Simulation summary

crystal & symmetry & case & functional & mean distance from Si to its 4 nearest neighbours [Å] \\
\hline
YNi2SiGe & Pma2 & 2 + 2 superlattice & r²SCAN & 2.301 \\